Computed values

| Formula | Symmetry | Case | Method | Remark | Result |
|---|---|---|---|---|---|
| Ca3Ag2Al | P4/mmm | - | LDA | - | D(E) averaged from about 0.2 eV below to about 0.2 eV above EF 0.645 states/eV per atom |
| Al2B2P3Sb | P3m1, trigonal | - | GGA-PBEsol | - | D(E) averaged from about 0.2 eV below to about 0.2 eV above EF 0.185 states/eV per atom |
| Ta7Ni | Im-3m | - | GGA-PBEsol | - | D(E) averaged from about 0.2 eV below to about 0.2 eV above EF 0.986 states/eV per atom |
| V6CO2 | P-31m | - | r²SCAN | - | D(E) averaged from about 0.2 eV below to about 0.2 eV above EF 0.765 states/eV per atom; isotropic shear modulus μ (Hill approximation) 93.62 GPa; E_VRH 249.8 GPa; elastic modulus C11 355.1 GPa; elastic modulus C12 188.9 GPa; elastic modulus C13 201.9 GPa |
| hexagonal close-packed Ru | - | +1.6% (0001) biaxial strain, out-of-plane dimension fixed | HSE | - | D(E) averaged from about 0.2 eV below to about 0.2 eV above EF 0.596 states/eV per atom; Fermi velocity averaged over the Fermi surface 8.965 10⁵ m/s; strain energy Es 16.37 meV/atom; mean in-plane stress (negative in compression) 12.48 GPa |
| CdOsBr6 | R-3 | - | vdW-DF-cx | - | D(E) averaged from about 0.2 eV below to about 0.2 eV above EF 0.843 states/eV per atom |
| CsNaCd2Sb2 | P-3m1, trigonal | +3% uniaxial deformation along [1-100] | GGA-PBEsol | - | D(E) averaged from about 0.2 eV below to about 0.2 eV above EF 0.075 states/eV per atom; strain energy Es 3.936 meV/atom; axial stress under uniaxial loading (tensile positive) 1.379 GPa |
| Sr2Cu2TiSe5 | C2/m, monoclinic | - | BEEF-vdW | - | D(E) averaged from about 0.2 eV below to about 0.2 eV above EF 0.234 states/eV per atom |
| Pb2TeSe | P4/mmm | on the lattice of Ba2TeSe | r²SCAN | - | D(E) averaged from about 0.2 eV below to about 0.2 eV above EF 0.414 states/eV per atom; Fermi velocity averaged over the Fermi surface 3.091 10⁵ m/s |
| Cs2Cd2AsBi | P4mm, tetragonal | - | GGA-PBEsol | - | D(E) averaged from about 0.2 eV below to about 0.2 eV above EF 0.074 states/eV per atom |
| Y4CoCuS2 | Amm2, orthorhombic | - | WC | - | D(E) averaged from about 0.2 eV below to about 0.2 eV above EF 0.614 states/eV per atom |
| Y3Ru4Sb | R-3m, rhombohedral | - | GGA-PBEsol | - | D(E) averaged from about 0.2 eV below to about 0.2 eV above EF 0.514 states/eV per atom |
| Hf2CoSi2 | C2/m, monoclinic | +3% (001) biaxial strain, out-of-plane dimension fixed | r²SCAN | - | D(E) averaged from about 0.2 eV below to about 0.2 eV above EF 0.646 states/eV per atom; mean in-plane stress (negative in compression) 11.35 GPa |
| WIrCoCu | F-43m, cubic | under 6 GPa | r²SCAN | - | D(E) averaged from about 0.2 eV below to about 0.2 eV above EF 0.530 states/eV per atom; Fermi velocity averaged over the Fermi surface 3.196 10⁵ m/s; spin polarization near the Fermi level 65.75 %; largest on-site spin moment 1.362 μ_B |
| CaMnIrGe2 | I-4m2, tetragonal | - | GGA-PBEsol | - | D(E) averaged from about 0.2 eV below to about 0.2 eV above EF 0.341 states/eV per atom; spin polarization near the Fermi level -4.96 %; largest on-site spin moment 2.650 μ_B; MAE per atom (> 0 for easy axis) 0.363 meV/atom; MAE per unit volume (positive for easy-axis anisotropy) 3.378 MJ/m³; μ_orb of the most magnetic element 0.073 μ_B |
| UCoSb2 | P4/nmm, tetragonal | - | HSE | not the ground state | D(E) averaged from about 0.2 eV below to about 0.2 eV above EF 0.452 states/eV per atom; spin polarization near the Fermi level -14.94 %; largest on-site spin moment 1.791 μ_B |